TiPd₆Au (No. 123) | r²SCAN | unscreened plasma energy of free electrons 4.53 eV | least unscreened plasma energy over polarisations 4.24 eV | lowest plasmon 8.28 eV | plasmonic quality −ε1/ε2 at 633 nm 0.23 | sunlight absorbed by an opaque piece 34 % | daylight through a 10 nm film 12 %
LaPd₃Si (No. 74) | r²SCAN | field gradient Vzz (La) 5.40 ×10²¹ V/m² | field gradient's asymmetry (La) 0.16 | quadrupole coupling size (La) 26.9 MHz | highest NQR line (La) 5.75 MHz | field gradient Vzz (Si) -2.85 ×10²¹ V/m² | field gradient's asymmetry (Si) 0.66
La₂Pt₅Ga₄ (No. 69) | r²SCAN | colour CIELAB (L*) 76 | colour CIELAB (a*) 0.00 | colour CIELAB (b*) 10 | colour CIELAB (C*) 10
Ta₂NbSe₄S₂ (No. 156) | r²SCAN+rVV10 | density 6.98 g/cm³
Zr₃PdPt₂InAl₂ (No. 38) | r²SCAN | energy of formation -0.98 eV per atom
CaPd₈Zn₄ (No. 139) | r²SCAN | energy of formation -0.53 eV per atom
Y₆ZnTe₃Se₂ (No. 12) | r²SCAN+rVV10 | states at the Fermi level per eV per atom of its element (Y 4d) 0.57 | states at the Fermi level per eV per atom of its element (Zn 3d) 0.025 | states at the Fermi level per eV per atom of its element (Te 5s) 0.005 | states at the Fermi level per eV per atom of its element (Te 5p) 0.083 | states at the Fermi level per eV per atom of its element (Se 4p) 0.045
YbSi2O2N2 (P1) | r²SCAN | mean Bader basin volume (Yb) 16.0 Å³ | mean Bader basin volume (Si) 3.0 Å³ | mean Bader basin volume (O) 15.7 Å³ | mean Bader basin volume (N) 15.7 Å³
CaMg30FeO32 (P4/mmm) | r²SCAN+U shifted to the HSE06 gap | onset of direct absorption at 1 per μm 5.83 eV | calculated onset above band gap 2.08 eV | onset of direct absorption at 10 per μm 6.32 eV | direct absorption at 589 nm 0.00 per μm | efficiency of an ideal solar cell 0.5 μm thick by direct absorption 0.0 %
CoPtS₄ (No. 12) | r²SCAN+rVV10 | unscreened plasma energy of free electrons 3.38 eV | least unscreened plasma energy over polarisations 2.51 eV | lowest plasmon 22.54 eV | sunlight absorbed by an opaque piece 53 % | daylight through a 10 nm film 26 % | width of hyperbolic range 0.00 eV
La₂RhIr₃Sn₄ (No. 115), Sn-119 Mossbauer data | r²SCAN | mean isomer shift against CaSnO3 or SnO2 1.56 mm/s
CsNaF3 (C2/m) | r²SCAN | electron mass (normal to the bc plane) 42 m_e
Na₄(AsO₄)(OH) (No. 62) | r²SCAN | field gradient Vzz (H) 4.56 ×10²¹ V/m² | field gradient's asymmetry (H) 0.00 | quadrupole coupling size (H) 0.315 MHz | highest NQR line (H) 0.237 MHz | field gradient Vzz (As) 2.45 ×10²¹ V/m² | field gradient's asymmetry (As) 0.31
C₂₀H₁₇ClN₂O₄ (No. 1) | r²SCAN+rVV10 shifted to the HSE06 gap | refractive index at 589 nm (at 52° from a) 1.69 | refractive index at 589 nm (at 32° from b) 1.90 | refractive index at 589 nm (at 40° from a) 2.00
Mn2SnTe4 (Pnma) | r²SCAN+rVV10 | net moment 0.00 μB per atom
RbTl3Br6 (P21/c) | r²SCAN + SOC | valence spin splitting 0.00 meV | valence spin splitting coefficient α 0.00 eV Å | conduction spin splitting 0.00 meV | conduction spin splitting coefficient α 0.00 eV Å
Mg₃HfPd₁₂ (No. 123) | r²SCAN | states at Fermi level with spin-orbit coupling 0.81 per eV per atom
TbZn3 (Pnma) | r²SCAN | resistivity times mean free path along worst axis 23.7 ×10⁻¹⁶ Ω m²
HgAlF5 (Immm) | r²SCAN | energy of formation -2.86 eV per atom
Co2Ni (Pnma) | r²SCAN | mean Bader basin volume (Co) 10.6 Å³ | mean Bader basin volume (Ni) 10.9 Å³
W₃MoFe₈ (No. 156) | r²SCAN | energy of formation 0.14 eV per atom
Sr₃CaSb₂ (No. 71) | r²SCAN+rVV10 | sunlight absorbed by an opaque piece 68 % | daylight through a 10 nm film 55 % | width of hyperbolic range 0.00 eV | mean interband ε2 from 800 to 2500 nm 3.7
C₁₄H₁₄BrNO₂ (No. 9) | r²SCAN+rVV10 | volume 9.8 Å³ per atom
Ti₃VFe₄ (No. 123) | r²SCAN | net moment 0.28 μB per atom
C6H10O3N2·H2O (P1) | r²SCAN+rVV10 | energy above hull 129 meV/atom | cohesive energy 4.47 eV/atom | density 1.56 g/cm³
SrIr₂Zn₂B (No. 123) | r²SCAN | interband ε2 (3 eV) 12 | interband ε2 (5 eV) 6.8
SrEu(CN₂)Br₂ (No. 8) | r²SCAN shifted to the HSE06 gap | refractive index at 589 nm (at 22° from c) 1.79 | refractive index at 589 nm (along b) 1.80 | refractive index at 589 nm (at 14° from a) 2.02
K3DyHo2O6 (C2/m) | r²SCAN | mean electron mass 0.67 electron masses
TiCuAuGa (No. 216) | r²SCAN | electrons per atom (filled shells, Ti 3d) 3.0 | band centre from the Fermi level (filled shells, Ti 3d) -2.26 eV | electrons per atom (filled shells, Cu 3d) 9.7 | band centre from the Fermi level (filled shells, Cu 3d) -3.23 eV | electrons per atom (filled shells, Au 5d) 9.5 | band centre from the Fermi level (filled shells, Au 5d) -5.75 eV
Mg₃Ga₅ (No. 63) | r²SCAN | colour CIELAB (L*) 87 | colour CIELAB (a*) -1 | colour CIELAB (b*) -2 | colour CIELAB (C*) 3
C₁₁H₁₂O₆ (No. 2) | r²SCAN+rVV10 | bulk modulus 14 GPa
Ca₂Pt₃CuGa₄ (No. 115) | r²SCAN | width of hyperbolic range 0.00 eV | mean interband ε2 from 800 to 2500 nm 49